compound & space group & system & functional & mean atomic volume [Å3/atom] \\
\hline
tetragonal NbTiAlO6 & P42nm & +3% uniaxial deformation along [110] & PBEsol & 10.5 \\